Calculated properties

When a (0 1 0)-oriented surface of Ni₃PtSi₄ in No. 11 (film 3.4 angstroms in thickness) is calculated with DFT-HSE06, the calculated bandgap is 0.00 eV.
When Cr2NiB2 in Immm is calculated with HISS, the calculated bandgap is 0.00 eV.
We ran HISS+SOC on a (1 0 0)-oriented surface of AuLaPtSi₂ in No. 129 (film 12.9 angstroms in thickness) and found that its calculated bandgap is 0.00 eV.
When a (11-20)-oriented surface of AlPt₂Y in No. 166 (film 4.3 angstroms in thickness) is calculated with DFT-HSE06, the calculated bandgap is 0.00 eV.
When a (0001) film of Sc4Pd2Ag (about 15 Å thick (on the ordered crystal's own axes), with Zr for the outermost Sc) is calculated with DFT-HSE06, the calculated bandgap is 0.00 eV.
When a (0 1 0)-oriented surface of sanguite (Cl₃CuK) (film 13.7 angstroms in thickness) is calculated with DFT-HSE06 (remark: not the ground state), the calculated bandgap is 2.81 eV.
We ran TM on Ga₂HgSe₂ in No. 12 and found that its calculated bandgap is 1.20 eV.
When a (1 0 0)-oriented surface of GaGePt₂Sr in No. 129 (film 4.3 angstroms in thickness) is calculated with DFT-HSE06, the calculated bandgap is 0.00 eV.
When the (100) surface of TiMn2Ga5 in I4/mmm (3.8 Å film) is calculated with PBEsol+SOC, the calculated bandgap is 0.00 eV.
We ran r2SCAN+D3(BJ) on the (10-10) surface of Ca3Ag3AsSb2 in P-62m (19.0 Å film) and found that its calculated bandgap is 0.00 eV.
When CuAlSeTe in Cc is calculated with DFT-HSE06, the calculated bandgap is 2.17 eV.
We ran DFT-HSE06 on a (0 0 1)-oriented surface of AlIn₂ in No. 15 (film 13.3 angstroms in thickness) and found that its calculated bandgap is 0.00 eV.